Computed values

Task: estimate the HSE06 with r2SCAN's spin-orbit shift result for 1L-HfSSe/1L-HfNBr.
Answer: calculated lower sheet's gap 2.97 eV and calculated upper sheet's gap 1.41 eV

Task: estimate the r2SCAN+rVV10 result for hexagonal Si₃N₄(0001) grown on Si(111).
Answer: work of separation 2.80 J/m², shortest distance across 1.78 Å and interface dipole -0.429 eV

Q: What does DFT-r2SCAN give for the (301) face of Er₂MgSi₂ [#127]?
A: The work function is 3.69 eV.

Task: estimate the r2SCAN+rVV10 result for Ni₂Si(100) grown on YF₃(101).
Answer: shortest distance across 1.92 Å and interface dipole 0.855 eV

Task: estimate the r2SCAN+rVV10 with HSE06 band edges result for Cmcm NiB(010) on R3m InGaZnO4(11-20) (remark: this method failed a lab check: a barrier's change between two metals on one substrate).
Answer: electron barrier 0.521 eV and hole barrier 2.47 eV

Task: estimate the r2SCAN+rVV10 with HSE06 band edges result for the MgF₂(100)/CaTiO₃(001) heterointerface.
Answer: valence offset (film less substrate) -2.59 eV and conduction offset (film less substrate) 3.12 eV

Q: What does r2SCAN+rVV10 give for ScN(100) grown on monoclinic BiVO₄(010)?
A: The work of separation is 1.28 J/m², the shortest distance across is 2.05 Å and the interface dipole is -1.42 eV.

Q: What does r2SCAN+rVV10 with HSE06 band edges give for Fm-3m Au(111) on Pnma ThS2(001) (remark: this method failed a lab check: a barrier's change between two metals on one substrate)?
A: The electron barrier is 0.651 eV and the hole barrier is 0.996 eV.

Task: estimate the r2SCAN+rVV10 result for Al(100) grown on Pr₂O₂Se(011̄1).
Answer: shortest distance across 1.84 Å and interface dipole 1.29 eV

Q: What does r2SCAN+rVV10 give for Al(111) grown on Nb₅N₆(0001)?
A: The work of separation is 1.93 J/m², the shortest distance across is 2.75 Å and the contact potential is 0.690 eV.

Q: What does r2SCAN with HSE06 band edges give for WSi2 on InAlAs2(110) (remark: this method failed a lab check: a barrier's change between two contacts on one III–V crystal; this method failed a lab check: a barrier's change between two nitrides or other such compounds on Si or Ge)?
A: The electron barrier is 0.403 eV and the hole barrier is 0.957 eV.

Task: estimate the r2SCAN+rVV10 result for cubic GeTe(110) grown on BiInO₃(010).
Answer: work of separation 0.952 J/m², shortest distance across 1.90 Å and interface dipole 0.805 eV